First-principles data

* titanium disilicide (TiSi₂) in Fddd, No. 70, V_Ti–I complex, 4 Ti and 10 Si around I, with one Si hop giving V_Si + Si_Ti: r²SCAN d_min(I-Ti) 2.66 Å, d_min(I-Si) 2.81 Å, distance from I to the nearest ideal Si lattice site (vacant) 0.10 Å